Relaxed structures from a DFT study of Re on Mo's site at the ⟨100⟩ edge dislocation in Mo (Im-3m)

They can include metastable forms and reference structures, such as a clean host or a free molecule. Learned potentials proposed many of the starting structures, and made any amorphous part.

The defect in the dipole's cell (Mo587Re), relaxed in PBEsol with the first 380 atoms held:
588
Lattice="33.1361 0 0 0.0801 30.9729 2.2131 0 0 8.8525" pbc="T T T"
Mo 2.434 0.115 2.214
Mo 15.677 0.063 2.215
Mo 5.752 0.269 2.214
Mo 12.323 0.321 2.215
Mo 9.05 0.395 2.215
Mo 23.997 1.814 2.214
Mo 20.755 1.873 2.214
Mo 27.247 1.895 2.215
Mo 30.522 2.029 2.214
Mo 17.471 2.063 2.214
Mo 0.67 2.172 2.214
Mo 3.99 2.324 2.214
Mo 14.122 2.3 2.215
Mo 7.349 2.524 2.214
Mo 10.694 2.629 2.215
Mo 22.416 4.029 2.215
Mo 25.617 4.036 2.215
Mo 19.206 4.133 2.215
Mo 28.83 4.128 2.214
Mo 15.973 4.303 2.215
Mo 32.056 4.253 2.214
Mo 2.166 4.386 2.214
Mo 5.458 4.538 2.214
Mo 12.685 4.525 2.216
Mo 8.857 4.796 2.215
Mo 24.039 6.228 2.215
Mo 20.884 6.273 2.215
Mo 27.196 6.273 2.215
Mo 17.724 6.394 2.215
Mo 30.359 6.372 2.214
Mo 0.39 6.494 2.215
Mo 3.573 6.622 2.215
Mo 11.289 6.626 2.218
Mo 14.548 6.554 2.215
Mo 6.757 6.777 2.215
Mo 19.416 8.543 2.215
Mo 22.511 8.459 2.215
Mo 25.614 8.457 2.215
Mo 28.721 8.528 2.214
Mo 31.82 8.642 2.214
Mo 16.344 8.687 2.215
Mo 1.76 8.773 2.214
Mo 13.34 8.846 2.216
Mo 4.787 8.926 2.214
Mo 7.712 9.121 2.216
Mo 10.466 9.086 2.216
Mo 21.018 10.728 2.215
Mo 24.078 10.677 2.214
Mo 27.144 10.715 2.214
Mo 30.202 10.817 2.214
Mo 17.98 10.856 2.215
Mo 0.104 10.951 2.214
Mo 14.979 11.032 2.215
Mo 3.113 11.105 2.214
Mo 12.019 11.245 2.215
Mo 6.087 11.284 2.215
Mo 9.059 11.44 2.216
Mo 31.664 13.139 2.214
Mo 1.531 13.295 2.214
Mo 13.554 13.409 2.215
Mo 4.524 13.46 2.214
Mo 7.526 13.598 2.215
Mo 10.556 13.59 2.215
Mo 33.128 15.487 2.214
Mo 2.993 15.645 2.214
Mo 6.005 15.781 2.215
Mo 9.036 15.83 2.215
Mo 12.066 15.757 2.214
Mo 1.456 17.835 2.215
Mo 4.477 17.969 2.215
Mo 10.555 18.044 2.214
Mo 7.514 18.054 2.215
Mo 2.918 20.157 2.215
Mo 5.977 20.26 2.215
Mo 9.043 20.297 2.214
Mo 1.3 22.333 2.214
Mo 4.4 22.446 2.214
Mo 7.506 22.517 2.214
Mo 10.61 22.515 2.213
Mo 2.761 24.602 2.214
Mo 5.925 24.702 2.214
Mo 9.081 24.747 2.214
Mo 1.064 26.721 2.214
Mo 4.29 26.847 2.214
Mo 7.504 26.938 2.214
Mo 10.705 26.945 2.214
Mo 32.45 28.802 2.214
Mo 2.599 28.945 2.214
Mo 5.874 29.08 2.214
Mo 12.366 29.101 2.214
Mo 9.124 29.161 2.214
Mo 30.687 30.859 2.214
Mo 0.778 0.038 4.427
Mo 4.091 0.192 4.427
Mo 13.983 0.196 4.428
Mo 7.407 0.346 4.428
Mo 10.68 0.395 4.428
Mo 22.375 1.824 4.427
Mo 25.617 1.842 4.427
Mo 19.115 1.961 4.427
Mo 28.881 1.958 4.428
Mo 32.161 2.1 4.427
Mo 2.322 2.247 4.427
Mo 15.801 2.174 4.428
Mo 5.661 2.414 4.427
Mo 12.339 2.514 4.428
Mo 9 2.595 4.428
Mo 24.013 4.018 4.428
Mo 20.811 4.069 4.428
Mo 27.222 4.077 4.428
Mo 17.583 4.215 4.428
Mo 30.44 4.188 4.428
Mo 0.538 4.319 4.428
Mo 14.342 4.405 4.428
Mo 3.791 4.456 4.427
Mo 7.144 4.661 4.428
Mo 10.455 4.899 4.429
Mo 22.459 6.238 4.428
Mo 25.615 6.241 4.428
Mo 19.301 6.326 4.428
Mo 28.774 6.317 4.427
Mo 31.938 6.432 4.428
Mo 16.128 6.475 4.428
Mo 1.97 6.557 4.427
Mo 12.932 6.615 4.43
Mo 5.148 6.69 4.428
Mo 8.415 6.878 4.427
Mo 24.06 8.447 4.428
Mo 20.96 8.493 4.428
Mo 27.167 8.486 4.428
Mo 17.872 8.609 4.428
Mo 30.271 8.582 4.427
Mo 0.225 8.705 4.427
Mo 3.281 8.844 4.428
Mo 14.824 8.769 4.429
Mo 11.86 8.926 4.429
Mo 6.259 9.002 4.428
Mo 9.098 9.301 4.43
Mo 22.546 10.692 4.428
Mo 25.611 10.685 4.427
Mo 19.496 10.786 4.428
Mo 28.675 10.76 4.427
Mo 16.474 10.94 4.428
Mo 31.725 10.88 4.427
Mo 1.613 11.026 4.427
Mo 13.495 11.123 4.428
Mo 4.602 11.191 4.428
Mo 7.555 11.398 4.428
Mo 10.557 11.389 4.429
Mo 30.156 13.068 4.427
Mo 0.031 13.216 4.427
Mo 15.046 13.31 4.428
Mo 3.028 13.378 4.427
Mo 6.022 13.54 4.428
Mo 12.062 13.508 4.428
Mo 9.043 13.622 4.428
Mo 31.628 15.407 4.428
Mo 1.492 15.567 4.427
Mo 4.498 15.715 4.428
Mo 13.567 15.676 4.427
Mo 7.518 15.821 4.428
Mo 10.553 15.811 4.428
Mo 33.089 17.759 4.428
Mo 2.965 17.906 4.428
Mo 5.994 18.022 4.428
Mo 12.071 18.002 4.427
Mo 9.035 18.062 4.428
Mo 1.396 20.094 4.428
Mo 4.446 20.214 4.428
Mo 7.51 20.289 4.427
Mo 10.575 20.283 4.427
Mo 2.85 22.392 4.428
Mo 5.954 22.488 4.427
Mo 9.06 22.527 4.427
Mo 1.182 24.542 4.427
Mo 4.346 24.657 4.427
Mo 7.506 24.734 4.427
Mo 10.661 24.736 4.427
Mo 32.583 26.655 4.427
Mo 2.68 26.786 4.427
Mo 5.898 26.898 4.427
Mo 12.31 26.905 4.427
Mo 9.107 26.956 4.427
Mo 0.96 28.874 4.427
Mo 4.24 29.016 4.427
Mo 14.005 29.014 4.428
Mo 7.503 29.132 4.427
Mo 10.745 29.151 4.428
Mo 29.029 30.782 4.428
Mo 32.342 30.936 4.427
Mo 2.434 0.115 6.641
Mo 15.677 0.063 6.641
Mo 5.753 0.269 6.64
Mo 12.323 0.321 6.641
Mo 9.05 0.395 6.641
Mo 23.997 1.814 6.641
Mo 20.755 1.873 6.64
Mo 27.247 1.895 6.641
Mo 30.522 2.029 6.641
Mo 17.471 2.063 6.641
Mo 0.67 2.172 6.641
Mo 3.99 2.324 6.64
Mo 14.122 2.3 6.641
Mo 7.349 2.524 6.641
Mo 10.694 2.629 6.641
Mo 22.416 4.029 6.641
Mo 25.617 4.036 6.641
Mo 19.206 4.133 6.641
Mo 28.83 4.128 6.641
Mo 15.973 4.303 6.641
Mo 32.056 4.253 6.641
Mo 2.166 4.386 6.641
Mo 5.458 4.538 6.64
Mo 12.685 4.525 6.642
Mo 8.857 4.797 6.641
Mo 24.039 6.228 6.641
Mo 20.884 6.273 6.641
Mo 27.196 6.273 6.641
Mo 17.724 6.394 6.641
Mo 30.359 6.372 6.64
Mo 0.39 6.494 6.641
Mo 3.573 6.622 6.641
Mo 11.289 6.626 6.643
Mo 14.548 6.554 6.642
Mo 6.757 6.777 6.641
Mo 19.416 8.543 6.641
Mo 22.511 8.459 6.641
Mo 25.614 8.457 6.641
Mo 28.721 8.528 6.641
Mo 31.82 8.642 6.64
Mo 16.344 8.687 6.642
Mo 1.76 8.773 6.64
Mo 13.34 8.846 6.643
Mo 4.787 8.926 6.641
Mo 7.712 9.121 6.642
Mo 10.466 9.086 6.643
Mo 21.018 10.728 6.641
Mo 24.078 10.677 6.641
Mo 27.144 10.715 6.64
Mo 30.202 10.817 6.64
Mo 17.98 10.856 6.641
Mo 0.104 10.951 6.64
Mo 14.979 11.032 6.641
Mo 3.113 11.105 6.64
Mo 12.019 11.245 6.641
Mo 6.087 11.284 6.641
Mo 9.059 11.44 6.642
Mo 31.664 13.139 6.64
Mo 1.531 13.295 6.64
Mo 13.554 13.409 6.641
Mo 4.524 13.46 6.64
Mo 7.526 13.598 6.641
Mo 10.556 13.59 6.641
Mo 33.128 15.487 6.64
Mo 2.993 15.645 6.641
Mo 6.005 15.781 6.641
Mo 9.036 15.83 6.641
Mo 12.066 15.757 6.641
Mo 1.456 17.835 6.641
Mo 4.477 17.969 6.641
Mo 10.555 18.044 6.64
Mo 7.514 18.054 6.641
Mo 2.918 20.157 6.641
Mo 5.977 20.26 6.641
Mo 9.043 20.297 6.64
Mo 1.3 22.333 6.641
Mo 4.4 22.446 6.641
Mo 7.506 22.517 6.64
Mo 10.61 22.515 6.64
Mo 2.761 24.602 6.641
Mo 5.925 24.702 6.64
Mo 9.081 24.747 6.64
Mo 1.064 26.721 6.64
Mo 4.29 26.847 6.64
Mo 7.504 26.938 6.64
Mo 10.705 26.945 6.64
Mo 32.45 28.802 6.641
Mo 2.599 28.945 6.64
Mo 5.874 29.08 6.64
Mo 12.366 29.101 6.641
Mo 9.124 29.161 6.64
Mo 30.687 30.859 6.641
Mo 0.778 0.038 8.854
Mo 4.091 0.192 8.854
Mo 13.983 0.196 8.854
Mo 7.407 0.346 8.854
Mo 10.68 0.395 8.855
Mo 22.375 1.824 8.854
Mo 25.617 1.842 8.854
Mo 19.115 1.961 8.854
Mo 28.881 1.958 8.855
Mo 32.161 2.1 8.854
Mo 2.322 2.247 8.854
Mo 15.801 2.174 8.855
Mo 5.661 2.414 8.854
Mo 12.339 2.514 8.855
Mo 9 2.595 8.855
Mo 24.013 4.018 8.855
Mo 20.811 4.069 8.854
Mo 27.222 4.077 8.854
Mo 17.583 4.215 8.854
Mo 30.44 4.188 8.854
Mo 0.538 4.319 8.854
Mo 14.341 4.405 8.855
Mo 3.791 4.456 8.854
Mo 7.144 4.661 8.855
Mo 10.456 4.897 8.856
Mo 22.459 6.238 8.855
Mo 25.615 6.241 8.855
Mo 19.301 6.326 8.855
Mo 28.774 6.317 8.854
Mo 31.938 6.432 8.855
Mo 16.128 6.475 8.855
Mo 1.97 6.557 8.854
Mo 12.932 6.615 8.857
Mo 5.148 6.69 8.855
Mo 8.415 6.878 8.854
Mo 24.06 8.447 8.855
Mo 20.96 8.493 8.855
Mo 27.167 8.486 8.854
Mo 17.872 8.609 8.855
Mo 30.271 8.582 8.854
Mo 0.225 8.705 8.854
Mo 3.281 8.844 8.854
Mo 14.824 8.769 8.856
Mo 11.86 8.926 8.856
Mo 6.259 9.002 8.855
Mo 9.098 9.301 8.856
Mo 22.546 10.692 8.854
Mo 25.611 10.685 8.854
Mo 19.496 10.786 8.855
Mo 28.675 10.76 8.854
Mo 16.474 10.94 8.855
Mo 31.725 10.88 8.854
Mo 1.613 11.026 8.854
Mo 13.495 11.123 8.855
Mo 4.602 11.192 8.854
Mo 7.555 11.398 8.854
Mo 10.557 11.389 8.855
Mo 30.156 13.068 8.854
Mo 0.031 13.216 8.854
Mo 15.046 13.31 8.855
Mo 3.028 13.378 8.854
Mo 6.022 13.54 8.855
Mo 12.062 13.508 8.855
Mo 9.043 13.622 8.855
Mo 31.628 15.407 8.854
Mo 1.492 15.567 8.854
Mo 4.498 15.715 8.855
Mo 13.567 15.676 8.854
Mo 7.518 15.821 8.855
Mo 10.553 15.811 8.854
Mo 33.089 17.759 8.855
Mo 2.965 17.906 8.854
Mo 5.994 18.022 8.855
Mo 12.071 18.002 8.854
Mo 9.035 18.062 8.854
Mo 1.396 20.094 8.855
Mo 4.446 20.214 8.854
Mo 7.51 20.289 8.854
Mo 10.575 20.283 8.854
Mo 2.85 22.392 8.854
Mo 5.954 22.488 8.854
Mo 9.06 22.527 8.854
Mo 1.182 24.542 8.854
Mo 4.346 24.657 8.854
Mo 7.506 24.734 8.854
Mo 10.661 24.736 8.853
Mo 32.583 26.655 8.854
Mo 2.68 26.786 8.854
Mo 5.898 26.898 8.854
Mo 12.31 26.905 8.854
Mo 9.107 26.956 8.854
Mo 0.96 28.874 8.854
Mo 4.24 29.016 8.854
Mo 14.005 29.014 8.854
Mo 7.503 29.132 8.854
Mo 10.745 29.151 8.854
Mo 29.029 30.782 8.854
Mo 32.342 30.936 8.854
Mo 22.567 12.929 2.214
Mo 25.607 12.922 2.214
Mo 19.541 13.037 2.215
Mo 28.644 13.006 2.214
Mo 16.539 13.21 2.215
Mo 24.086 15.145 2.214
Mo 21.055 15.213 2.214
Mo 27.115 15.197 2.213
Mo 30.127 15.331 2.214
Mo 18.054 15.388 2.214
Mo 15.066 15.583 2.214
Mo 22.564 17.379 2.214
Mo 25.595 17.378 2.214
Mo 19.559 17.549 2.214
Mo 28.595 17.519 2.215
Mo 31.588 17.68 2.215
Mo 16.577 17.761 2.214
Mo 13.579 17.935 2.214
Mo 24.061 19.531 2.213
Mo 21.092 19.707 2.213
Mo 27.024 19.703 2.214
Mo 18.14 19.939 2.214
Mo 30.002 19.872 2.215
Mo 33.015 20.023 2.215
Mo 15.14 20.119 2.214
Mo 12.103 20.246 2.214
Re 22.61 21.811 2.212
Mo 25.373 21.875 2.213
Mo 19.781 22.121 2.212
Mo 28.321 22.052 2.214
Mo 31.356 22.201 2.215
Mo 16.78 22.287 2.213
Mo 13.706 22.432 2.214
Mo 26.363 24.202 2.214
Mo 21.88 24.281 2.213
Mo 18.584 24.418 2.213
Mo 29.547 24.352 2.214
Mo 32.729 24.479 2.214
Mo 15.401 24.58 2.214
Mo 12.238 24.702 2.214
Mo 24.245 26.175 2.214
Mo 20.468 26.425 2.213
Mo 27.664 26.438 2.215
Mo 30.955 26.587 2.214
Mo 17.157 26.668 2.214
Mo 13.918 26.841 2.214
Mo 22.43 28.346 2.214
Mo 25.769 28.451 2.214
Mo 19.017 28.663 2.214
Mo 29.131 28.651 2.215
Mo 15.655 28.909 2.214
Mo 24.071 30.581 2.214
Mo 20.798 30.653 2.214
Mo 27.368 30.706 2.215
Mo 17.447 30.909 2.214
Mo 24.087 12.913 4.427
Mo 21.051 12.971 4.428
Mo 27.127 12.954 4.427
Mo 18.036 13.117 4.428
Mo 22.569 15.163 4.428
Mo 25.604 15.155 4.428
Mo 19.553 15.293 4.429
Mo 28.623 15.261 4.427
Mo 16.559 15.485 4.427
Mo 24.077 17.356 4.427
Mo 27.097 17.44 4.427
Mo 21.056 17.461 4.425
Mo 30.091 17.599 4.428
Mo 18.072 17.66 4.428
Mo 15.083 17.856 4.427
Mo 22.562 19.577 4.429
Mo 25.558 19.59 4.427
Mo 19.623 19.843 4.427
Mo 28.514 19.786 4.427
Mo 31.506 19.949 4.427
Mo 16.645 20.033 4.427
Mo 13.624 20.189 4.427
Mo 24.005 21.698 4.417
Mo 21.252 22.038 4.435
Mo 26.851 21.978 4.425
Mo 29.836 22.131 4.427
Mo 18.297 22.204 4.428
Mo 32.894 22.269 4.427
Mo 15.25 22.366 4.427
Mo 12.162 22.482 4.427
Mo 24.725 24.11 4.443
Mo 27.975 24.286 4.427
Mo 20.2 24.351 4.422
Mo 31.151 24.416 4.428
Mo 16.998 24.499 4.426
Mo 13.822 24.649 4.426
Mo 22.66 26.079 4.429
Mo 25.984 26.32 4.427
Mo 29.332 26.519 4.427
Mo 18.79 26.566 4.425
Mo 15.542 26.759 4.427
Mo 24.121 28.38 4.426
Mo 20.783 28.457 4.426
Mo 27.462 28.563 4.428
Mo 30.8 28.728 4.428
Mo 17.325 28.798 4.426
Mo 22.441 30.58 4.427
Mo 25.714 30.629 4.427
Mo 19.138 30.776 4.426
Mo 22.567 12.93 6.641
Mo 25.607 12.921 6.64
Mo 19.541 13.036 6.641
Mo 28.644 13.006 6.64
Mo 16.539 13.21 6.641
Mo 24.085 15.146 6.64
Mo 21.056 15.216 6.64
Mo 27.115 15.197 6.64
Mo 30.127 15.331 6.64
Mo 18.054 15.388 6.641
Mo 15.065 15.582 6.64
Mo 22.565 17.386 6.64
Mo 25.592 17.383 6.64
Mo 28.594 17.518 6.641
Mo 19.565 17.56 6.64
Mo 31.588 17.68 6.641
Mo 16.579 17.76 6.64
Mo 13.58 17.935 6.64
Mo 24.06 19.547 6.639
Mo 21.095 19.724 6.64
Mo 27.03 19.698 6.64
Mo 18.137 19.939 6.64
Mo 30.004 19.871 6.641
Mo 33.015 20.023 6.641
Mo 15.139 20.119 6.64
Mo 12.102 20.246 6.64
Mo 22.648 21.872 6.639
Mo 25.405 21.861 6.639
Mo 19.769 22.125 6.638
Mo 28.332 22.05 6.641
Mo 31.359 22.201 6.641
Mo 16.771 22.287 6.64
Mo 13.703 22.432 6.64
Mo 26.367 24.202 6.64
Mo 21.836 24.334 6.638
Mo 18.574 24.421 6.64
Mo 29.549 24.351 6.64
Mo 32.73 24.48 6.64
Mo 15.399 24.581 6.64
Mo 12.238 24.702 6.64
Mo 24.254 26.186 6.64
Mo 20.443 26.44 6.639
Mo 27.667 26.439 6.641
Mo 30.956 26.588 6.641
Mo 17.154 26.67 6.64
Mo 13.917 26.841 6.64
Mo 22.428 28.347 6.64
Mo 25.772 28.453 6.641
Mo 19.004 28.671 6.64
Mo 29.132 28.651 6.641
Mo 15.654 28.91 6.641
Mo 24.071 30.581 6.64
Mo 20.797 30.652 6.64
Mo 27.368 30.706 6.641
Mo 17.445 30.91 6.64
Mo 22.561 19.577 8.85
Mo 21.252 22.039 8.842
Mo 24.725 24.11 8.84
Mo 24.087 12.913 8.853
Mo 21.051 12.971 8.853
Mo 27.127 12.954 8.853
Mo 18.036 13.117 8.854
Mo 22.569 15.163 8.853
Mo 25.604 15.155 8.852
Mo 19.553 15.293 8.852
Mo 28.623 15.261 8.853
Mo 16.559 15.485 8.854
Mo 24.078 17.356 8.854
Mo 27.097 17.44 8.853
Mo 21.056 17.461 8.854
Mo 30.091 17.599 8.854
Mo 18.072 17.66 8.852
Mo 15.083 17.856 8.853
Mo 25.558 19.59 8.854
Mo 19.623 19.843 8.853
Mo 28.514 19.787 8.854
Mo 31.506 19.949 8.854
Mo 16.645 20.033 8.853
Mo 13.624 20.189 8.853
Mo 24.005 21.698 8.861
Mo 26.851 21.978 8.854
Mo 29.836 22.131 8.854
Mo 18.297 22.204 8.851
Mo 32.894 22.269 8.854
Mo 15.25 22.366 8.853
Mo 12.162 22.482 8.854
Mo 27.975 24.286 8.854
Mo 20.2 24.351 8.854
Mo 31.151 24.417 8.854
Mo 16.998 24.499 8.854
Mo 13.822 24.649 8.853
Mo 22.66 26.079 8.851
Mo 25.984 26.32 8.854
Mo 29.332 26.519 8.854
Mo 18.79 26.566 8.855
Mo 15.542 26.759 8.854
Mo 24.121 28.38 8.854
Mo 20.782 28.458 8.854
Mo 27.462 28.563 8.855
Mo 30.8 28.728 8.854
Mo 17.325 28.798 8.854
Mo 22.441 30.58 8.853
Mo 25.714 30.629 8.854
Mo 19.138 30.777 8.855
